According to LAK on r²SCAN geometries, an In atom (bonded to 6 O; 3.64 Å from the defect) at an O vacancy (charge +2; the missing O was bonded to 3 In and 1 Ga; nearest metals In at 2.1 Å, In at 2.2 Å, In at 2.6 Å, Ga at 2.6 Å and In at 3.6 Å) in indium gallium oxide (amorphous, 3 In per 1 Ga) (remark: such values missed their lab check, which had only other elements; a learned potential made the glass) has a quadrupole coupling C_Q of ¹¹⁵In of 135 MHz.
At the PBEsol ΔSCF on r²SCAN+rVV10 geometries level, a C atom (bonded to 3 H and C; one of 4 alike) of intact adsorbed Zr(NEtMe)4 on distorted, bare (100) slab of cubic TaN (coverage 0.65 per nm²) (remark: its lab check passed, but had no case like this; the thin slab distorts; the surface is metastable, as it has a lower form; the slab is probably too thin, so it may be 0.4 eV off; the hole is probably overscreened in this small cell; a charge-transfer final state, so the main line may lie higher) shows a core-level C 1s binding energy (from the Fermi level, calibrated to one measured line) of 286.32 eV.
According to B3LYP-D4/C-PCM, Si–H bond cleavage in the silicon cluster model SiH(SiH3)2-H by HF2⁻ in aqueous solution (1 further explicit water, etchant at 1 mol/L, associative path) (remark: this method missed its lab check; rough, as its top isn't a saddle; with so few waters the barrier may be far off) has a Gibbs energy rise at 25 °C (between the two points that set ωB97M-V's barrier) of 91.3 kJ/mol.
At the r²SCAN+rVV10 level, a Cl atom (in Cl3Si; bonded to Si, and to Ti of the surface; one of 2 alike) of the adsorbed product of the step SiCl3* → SiCl2* + Cl* (earlier: Si2Cl6 dissociates at its bond to SiCl3; SiCl3 = trichlorosilyl) on bare TiN(100) surface (coverage 0.86 per nm²) (remark: the program warned about the relaxation's electronic state; the product may have lower forms) shows a bond length Cl-Si of 2.19 Å, a bond length Cl-Ti (to the surface) of 2.70 Å and a height above the adsorbate-free surface's top heavy atom of 2.6 Å.
At the ωB97X-D3(BJ) level, gaseous WO2(CH3)2 shows a dipole moment of 3.90 D.
At the RPBE//rev-vdW-DF2 level, the reaction Cu(hfac)2(g) + H2(g) → Cu(s) + 2 Hhfac(g) (Hhfac: hexafluoroacetylacetone (enol), hfac: hexafluoroacetylacetonate) (remark: this method missed its lab check, putting depositions too far uphill) shows an electronic reaction energy of -0.99 eV, a reaction free energy with each gas at 1 bar (200 °C) of -1.12 eV, a reaction free energy with each gas at 1 bar (300 °C) of -1.18 eV and a reaction free energy with each gas at 1 bar (400 °C) of -1.23 eV.
According to r²SCAN on r²SCAN+rVV10 geometries, an Al atom (in AlClHO; bonded to O and Cl, and to 2 O of the surface) of the adsorbed product of the step O-AlMeCl* + H2O → O-AlCl(OH)* + CH4 (earlier: AlMe2Cl monomer binds at O-H and loses Me as CH4) on hydroxylated monoclinic HfO2(-111) surface (2.3 terminal OH/nm², 2.3 bridging OH/nm²) (coverage 0.76 per nm²) (remark: the product may have lower forms) has a Bader charge of Al (ground state) of 2.46 e, a Bader charge of Al (with the core hole, counting its charge) of 2.86 e and an adsorbate's gain of Bader electrons with the core hole (which overstates the charge transfer) of 0.31.
At the r²SCAN ΔSCF on r²SCAN+rVV10 geometries level, a Si atom (bonded to 3 H, and to O of the surface) of intact adsorbed SiH4 on hydroxylated (0001) surface of wurtzite ZnO with 5.6 bridging OH groups per nm² (coverage 0.92 per nm²) (remark: its lab check passed, but had no case like this; the slab has an unscreened polarization field; the slab's own field lowers the top's lines by roughly 0.2 eV against the substrate's; at best metastable, as a reacted form is lower; a bond of the surface opens) shows a core-level Si 2p3/2 binding energy (from the vacuum level of the adsorbate-free surface, calibrated to one measured line) of 104.25 eV.
According to PBEsol on HSE06 geometries, iridium at an interstitial site (Ir_i) in β-Si3N4 in P6_3/m (charge +1, spin 1, about S6 symmetry, nucleus: Si with 4 N at 1.72 to 1.76 Å, 3.47 Å from the atom with the most spin, mean of 6 alike) has a net spin on the atom (in its Voronoi cell) of 0.004 electrons.
According to HSE06 hybrid DFT, a germanium atom occupying an aluminum lattice site (Ge_Al) in ordered Ga0.5Al0.5Sb in P-4m2 (an ordered alloy) (remark: this method missed its lab check) has a highest stable charge of 1 e and a lowest stable charge of 0.00 e.
At the r2SCAN meta-GGA level, F on O's site next to a vacancy of N in Si2N2O in Cmc21 (charge -1, C1 symmetry) shows a bond length F-Si (at the defect) of 1.677 Å and a net spin moment of 1 μB.
At the harmonic transition-state theory on optB88-vdW//rev-vdW-DF2 level, the reaction SiH2Cl2* → SiHCl2* + H* on Si-terminated NbSi2(10-12) precovered with 7.8 CH3O per nm² (1.53 nm² cell) (remark: the same calculation in rev-vdW-DF2 missed its lab check on clean surfaces' barriers; the surface itself rearranges; the saddle has no imaginary mode on a rigid slab; the layer rearranges into a higher form than its reference, and a lower one may exist) shows a log10 of the backward rate constant in s⁻¹ (300 °C, per site at unit coverages) of 5.8.